{"formula": "Hf3Co2Au3", "sg": "P-62m", "case": "(10-10) surface, 6.0 Å film", "xc": "r2SCAN meta-GGA", "average distance from each atom to its closest neighbor [angstrom]": 2.576, "separation of the film's two opposite outermost atomic planes [angstrom]": 4.566, "smallest interatomic separation [angstrom]": 2.497}
{"formula": "Au3CuIn2Sn6(10-10) surface", "sg": "P-3m1, trigonal", "case": "3.8 Å film", "xc": "r2SCAN meta-GGA", "average distance from each atom to its closest neighbor [angstrom]": 2.756, "separation of the film's two opposite outermost atomic planes [angstrom]": 2.547, "smallest interatomic separation [angstrom]": 2.694}
{"formula": "ScHf5C6", "case": "(010) film, about 10 Å thick ({110} on the underlying cubic axes), with Ti for the outermost Hf", "xc": "DFT (PBEsol)", "average distance from each atom to its closest neighbor [angstrom]": 2.170, "z_max − z_min of the atomic positions [angstrom]": 7.961, "nearest-neighbour separation between a substitutional atom and the host film [angstrom]": 2.054}
{"formula": "TiMnRhGe", "case": "(110) film, about 13 Å thick, with Pb for the outermost Ge", "xc": "DFT (PBEsol)", "average distance from each atom to its closest neighbor [angstrom]": 2.536, "z_max − z_min of the atomic positions [angstrom]": 11.86, "nearest-neighbour separation between a substitutional atom and the host film [angstrom]": 2.657}
{"formula": "ScNbPt2Sn2(1 0 0) surface", "sg": "Pmn2_1, orthorhombic", "case": "8.8 Å film", "xc": "DFT (PBEsol)", "average distance from each atom to its closest neighbor [angstrom]": 2.629, "separation of the film's two opposite outermost atomic planes [angstrom]": 7.138, "smallest interatomic separation [angstrom]": 2.564}
{"formula": "Ta2Mo3S10", "sg": "Cm, monoclinic", "case": "sheet, 2 layers", "xc": "r2SCAN+D3(BJ)", "average distance from each atom to its closest neighbor [angstrom]": 2.415, "z_max − z_min of the atomic positions [angstrom]": 9.166, "average interlayer distance d [angstrom]": 6.045}
{"formula": "Fe4Pd4Ni(1 0 0) surface", "sg": "I4/mmm, tetragonal", "case": "8.0 Å film", "xc": "DFT (PBEsol)", "average distance from each atom to its closest neighbor [angstrom]": 2.523, "separation of the film's two opposite outermost atomic planes [angstrom]": 6.666, "smallest interatomic separation [angstrom]": 2.404}
{"formula": "Cd4SnSe5(1 0 0) surface", "sg": "I4/mmm, tetragonal", "case": "6.0 Å film", "xc": "r2SCAN meta-GGA", "average distance from each atom to its closest neighbor [angstrom]": 2.747, "separation of the film's two opposite outermost atomic planes [angstrom]": 4.143, "smallest interatomic separation [angstrom]": 2.683}
{"formula": "hexagonal Gd2O2S(11-20) surface", "sg": "P-3m1, trigonal", "case": "5.7 Å film", "xc": "DFT (PBEsol)", "average distance from each atom to its closest neighbor [angstrom]": 2.321, "separation of the film's two opposite outermost atomic planes [angstrom]": 4.006, "smallest interatomic separation [angstrom]": 2.166}
{"formula": "AsTe2(11-20) surface", "sg": "P-3m1, trigonal", "case": "14.5 Å film", "xc": "DFT (PBEsol)", "average distance from each atom to its closest neighbor [angstrom]": 2.802, "separation of the film's two opposite outermost atomic planes [angstrom]": 12.41, "smallest interatomic separation [angstrom]": 2.652}
{"formula": "Ta2NbAsP2", "sg": "Amm2", "case": "(010) surface, 5.0 Å film", "xc": "r2SCAN meta-GGA", "average distance from each atom to its closest neighbor [angstrom]": 2.517, "separation of the film's two opposite outermost atomic planes [angstrom]": 3.953, "smallest interatomic separation [angstrom]": 2.462}
{"formula": "ordered Y2Si0.5Ge0.5S(1 0 0) surface", "sg": "I-4m2, tetragonal", "case": "5.6 Å film", "xc": "r2SCAN meta-GGA", "average distance from each atom to its closest neighbor [angstrom]": 2.807, "separation of the film's two opposite outermost atomic planes [angstrom]": 3.228, "smallest interatomic separation [angstrom]": 2.792}
{"formula": "FeNi2", "case": "(001) film, about 9 Å thick, with Mn for the outermost Fe", "xc": "DFT (PBEsol)", "average distance from each atom to its closest neighbor [angstrom]": 2.414, "z_max − z_min of the atomic positions [angstrom]": 7.275, "nearest-neighbour separation between a substitutional atom and the host film [angstrom]": 2.482}
{"formula": "Ti6C2O", "sg": "P42/mnm", "case": "(001) surface, 13.7 Å film", "xc": "r2SCAN meta-GGA", "average distance from each atom to its closest neighbor [angstrom]": 2.056, "separation of the film's two opposite outermost atomic planes [angstrom]": 12.28, "smallest interatomic separation [angstrom]": 1.935}
{"formula": "ordered Hf0.5Ti0.5N(11-20) surface", "sg": "R-3m, rhombohedral", "case": "7.7 Å film", "xc": "r2SCAN meta-GGA", "average distance from each atom to its closest neighbor [angstrom]": 2.065, "separation of the film's two opposite outermost atomic planes [angstrom]": 6.151, "smallest interatomic separation [angstrom]": 1.998}
{"formula": "Pd2Sn(10-10) surface", "sg": "P-62m, hexagonal", "case": "19.2 Å film", "xc": "r2SCAN meta-GGA", "average distance from each atom to its closest neighbor [angstrom]": 2.685, "separation of the film's two opposite outermost atomic planes [angstrom]": 17.31, "smallest interatomic separation [angstrom]": 2.617}